Ti3STe5 (space group P3m1) was studied in rVV10, where its elastic constant C33 equals 36.93 GPa, its elastic constant C44 equals 12.24 GPa and its Poisson's ratio (Hill average) equals 0.262.
Within PBEsol, Fr5CuO2Te (space group P4/mmm) is found to have an elastic constant C33 of 36.64 GPa, an elastic constant C44 of 3.94 GPa, a Poisson's ratio (Hill average) of 0.349, a longitudinal speed of sound in a polycrystal of 2.119 km/s, a transverse speed of sound in a polycrystal of 1.019 km/s and an elastic Debye temperature of 101.2 K.
MgZnSe2 (space group R-3m) was studied in LDA, where its elastic constant C33 equals 140.2 GPa, its elastic constant C44 equals 48.99 GPa, its Poisson's ratio (Hill average) equals 0.250, its longitudinal speed of sound in a polycrystal equals 5.117 km/s, its transverse speed of sound in a polycrystal equals 2.955 km/s and its elastic Debye temperature equals 365.3 K.
SrSWO6 (space group P3) was studied in r2SCAN, where its elastic constant C33 equals 47.33 GPa, its elastic constant C44 equals 33.23 GPa, its Poisson's ratio (Hill average) equals 0.335, its longitudinal speed of sound in a polycrystal equals 3.857 km/s, its transverse speed of sound in a polycrystal equals 1.920 km/s and its elastic Debye temperature equals 263.7 K.
Zr3C2N (space group P-3m1) was studied in PBEsol, where its elastic constant C33 equals 469.5 GPa, its elastic constant C44 equals 192.4 GPa, its Poisson's ratio (Hill average) equals 0.202, its longitudinal speed of sound in a polycrystal equals 8.414 km/s, its transverse speed of sound in a polycrystal equals 5.144 km/s and its elastic Debye temperature equals 729.6 K.
K2AuH (space group R-3m) was studied in WC, where its elastic constant C33 equals 29.11 GPa, its elastic constant C44 equals 11.42 GPa, its Poisson's ratio (Hill average) equals 0.332, its longitudinal speed of sound in a polycrystal equals 2.240 km/s, its transverse speed of sound in a polycrystal equals 1.123 km/s and its elastic Debye temperature equals 123.5 K.
Within PBEsol, La2CuGaSb (space group P4/mmm) is found to have an elastic constant C33 of 180.2 GPa, an elastic constant C44 of 12.29 GPa, a Poisson's ratio (Hill average) of 0.353, a longitudinal speed of sound in a polycrystal of 3.599 km/s, a transverse speed of sound in a polycrystal of 1.715 km/s and an elastic Debye temperature of 191.7 K.
YNi2Zn4 (space group I4/mmm) was studied in PBEsol, where its elastic constant C33 equals 260.0 GPa, its elastic constant C44 equals 49.31 GPa, its Poisson's ratio (Hill average) equals 0.302, its longitudinal speed of sound in a polycrystal equals 5.017 km/s, its transverse speed of sound in a polycrystal equals 2.674 km/s and its elastic Debye temperature equals 367.2 K.
Within PBEsol, Ta4Pd (space group I4/mmm) is found to have an elastic constant C33 of 275.3 GPa, an elastic constant C44 of 68.98 GPa, a Poisson's ratio (Hill average) of 0.386, a longitudinal speed of sound in a polycrystal of 4.207 km/s, a transverse speed of sound in a polycrystal of 1.812 km/s and an elastic Debye temperature of 236.8 K.
CuHg2GaS4 (space group I-4) was studied in r2SCAN, where its elastic constant C33 equals 84.74 GPa, its elastic constant C44 equals 33.84 GPa, its Poisson's ratio (Hill average) equals 0.346, its longitudinal speed of sound in a polycrystal equals 4.047 km/s, its transverse speed of sound in a polycrystal equals 1.964 km/s and its elastic Debye temperature equals 234.4 K.
NbIrP (space group P-62m) was studied in PBEsol, where its elastic constant C33 equals 329.0 GPa, its elastic constant C44 equals 125.1 GPa, its Poisson's ratio (Hill average) equals 0.324, its longitudinal speed of sound in a polycrystal equals 5.749 km/s, its transverse speed of sound in a polycrystal equals 2.936 km/s and its elastic Debye temperature equals 403.7 K.
Within rVV10, HfSn3S3Se5 (space group P3m1) is found to have an elastic constant C33 of 34.98 GPa, an elastic constant C44 of 8.88 GPa, a Poisson's ratio (Hill average) of 0.269 and a hole mass (harmonic mean over directions) of 0.803 m_e.